triclinic CaCl2I (P-1, triclinic) | r2SCAN+rVV10 | principal EFG component Vzz at the Ca site: 1.48 ×10²¹ V/m² | calcium electric field gradient (EFG) asymmetry parameter: 0.04 | magnitude of e²qQ/h at the Ca site: 1.46 MHz | position of the highest-frequency peak in the calcium NQR spectrum: 0.313 MHz | principal EFG component Vzz at the I site: 145 ×10²¹ V/m² | iodine electric field gradient (EFG) asymmetry parameter: 0.02
trigonal IrLa6Rh (P-31c, trigonal) | DFT-r2SCAN | principal EFG component Vzz at the La site: -8.13 ×10²¹ V/m² | lanthanum electric field gradient (EFG) asymmetry parameter: 0.47 | magnitude of e²qQ/h at the La site: 40.5 MHz | position of the highest-frequency peak in the lanthanum NQR spectrum: 8.48 MHz | principal EFG component Vzz at the Rh site: 0.38 ×10²¹ V/m² | rhodium electric field gradient (EFG) asymmetry parameter: 0.00
AuSb2As2 (C2/m) | r2SCAN+rVV10 | principal EFG component Vzz at the Sb site: -2.62 ×10²¹ V/m² | antimony electric field gradient (EFG) asymmetry parameter: 0.89 | magnitude of e²qQ/h at the Sb site: 34.5 MHz | position of the highest-frequency peak in the antimony NQR spectrum: 9.28 MHz | principal EFG component Vzz at the As site: 4.46 ×10²¹ V/m² | arsenic electric field gradient (EFG) asymmetry parameter: 0.11
SrEuBr2F2 (P4mm) | r2SCAN+rVV10 | principal EFG component Vzz at the Sr site: 2.54 ×10²¹ V/m² | strontium electric field gradient (EFG) asymmetry parameter: 0.00 | magnitude of e²qQ/h at the Sr site: 18.7 MHz | position of the highest-frequency peak in the strontium NQR spectrum: 3.12 MHz | principal EFG component Vzz at the Eu site: 4.97 ×10²¹ V/m² | europium electric field gradient (EFG) asymmetry parameter: 0.00
tetragonal HfPSe (P4/nmm, tetragonal) | r2SCAN+rVV10 | principal EFG component Vzz at the Se site: -2.19 ×10²¹ V/m² | selenium electric field gradient (EFG) asymmetry parameter: 0.00
hexagonal HfY2Zn6 (P6/mmm, hexagonal) | DFT-r2SCAN | principal EFG component Vzz at the Y site: -3.20 ×10²¹ V/m² | yttrium electric field gradient (EFG) asymmetry parameter: 0.00 | principal EFG component Vzz at the Hf site: -19.4 ×10²¹ V/m² | hafnium electric field gradient (EFG) asymmetry parameter: 0.00 | magnitude of e²qQ/h at the Hf site: 1585 MHz | position of the highest-frequency peak in the hafnium NQR spectrum: 340 MHz
orthorhombic B4O7Sr (Pmn21, orthorhombic) | DFT-r2SCAN | principal EFG component Vzz at the Sr site: 2.96 ×10²¹ V/m² | strontium electric field gradient (EFG) asymmetry parameter: 0.75 | magnitude of e²qQ/h at the Sr site: 21.9 MHz | position of the highest-frequency peak in the strontium NQR spectrum: 3.47 MHz
tetragonal CuMg2Pt (P4/mmm, tetragonal) | DFT-r2SCAN | principal EFG component Vzz at the Mg site: -1.10 ×10²¹ V/m² | magnesium electric field gradient (EFG) asymmetry parameter: 0.77 | magnitude of e²qQ/h at the Mg site: 5.28 MHz | position of the highest-frequency peak in the magnesium NQR spectrum: 1.45 MHz | principal EFG component Vzz at the Cu site: 1.00 ×10²¹ V/m² | copper electric field gradient (EFG) asymmetry parameter: 0.00
monoclinic Cr4K3O16P (Cc, monoclinic) | DFT-r2SCAN | principal EFG component Vzz at the P site: 0.21 ×10²¹ V/m² | phosphorus electric field gradient (EFG) asymmetry parameter: 0.34
orthorhombic Ge2Ni4Sc2Si2Zr (Immm, orthorhombic) | DFT-r2SCAN | principal EFG component Vzz at the Ge site: -4.83 ×10²¹ V/m² | germanium electric field gradient (EFG) asymmetry parameter: 0.09 | magnitude of e²qQ/h at the Ge site: 22.9 MHz | position of the highest-frequency peak in the germanium NQR spectrum: 3.82 MHz | principal EFG component Vzz at the Si site: 2.72 ×10²¹ V/m² | silicon electric field gradient (EFG) asymmetry parameter: 0.41
orthorhombic Ag2BaS4Sn (I222, orthorhombic) | DFT-r2SCAN | principal EFG component Vzz at the Ag site: -15.4 ×10²¹ V/m² | silver electric field gradient (EFG) asymmetry parameter: 0.46 | principal EFG component Vzz at the Ba site: -2.95 ×10²¹ V/m² | barium electric field gradient (EFG) asymmetry parameter: 0.74 | magnitude of e²qQ/h at the Ba site: 16.9 MHz | position of the highest-frequency peak in the barium NQR spectrum: 9.16 MHz
hexagonal CaLaNi2Sb2 (P63/mmc, hexagonal) | DFT-r2SCAN | principal EFG component Vzz at the Sb site: -3.20 ×10²¹ V/m² | antimony electric field gradient (EFG) asymmetry parameter: 0.00 | magnitude of e²qQ/h at the Sb site: 42.1 MHz | position of the highest-frequency peak in the antimony NQR spectrum: 12.6 MHz
hexagonal CCrGaMn (P63mc, hexagonal) | DFT-r2SCAN | principal EFG component Vzz at the Cr site: 2.04 ×10²¹ V/m² | chromium electric field gradient (EFG) asymmetry parameter: 0.00 | magnitude of e²qQ/h at the Cr site: 7.39 MHz | position of the highest-frequency peak in the chromium NQR spectrum: 3.69 MHz | principal EFG component Vzz at the Mn site: 1.08 ×10²¹ V/m² | manganese electric field gradient (EFG) asymmetry parameter: 0.00
orthorhombic Ba2GaPuS5 (Cmc21, orthorhombic) | r2SCAN+rVV10 | principal EFG component Vzz at the Ga site: -5.78 ×10²¹ V/m² | gallium electric field gradient (EFG) asymmetry parameter: 0.24 | magnitude of e²qQ/h at the Ga site: 23.9 MHz | position of the highest-frequency peak in the gallium NQR spectrum: 12.1 MHz
alpha-AlCaF5 | DFT-r2SCAN | principal EFG component Vzz at the Ca site: -2.23 ×10²¹ V/m² | calcium electric field gradient (EFG) asymmetry parameter: 0.73 | magnitude of e²qQ/h at the Ca site: 2.20 MHz | position of the highest-frequency peak in the calcium NQR spectrum: 0.445 MHz | principal EFG component Vzz at the Al site: 2.37 ×10²¹ V/m² | aluminum electric field gradient (EFG) asymmetry parameter: 0.90
sulvanite-type Cu3NbS4 | DFT-r2SCAN | principal EFG component Vzz at the Cu site: -1.33 ×10²¹ V/m² | copper electric field gradient (EFG) asymmetry parameter: 0.00 | magnitude of e²qQ/h at the Cu site: 7.07 MHz | position of the highest-frequency peak in the copper NQR spectrum: 3.54 MHz | principal EFG component Vzz at the Nb site: 0.00 ×10²¹ V/m² | principal EFG component Vzz at the S site: -4.20 ×10²¹ V/m²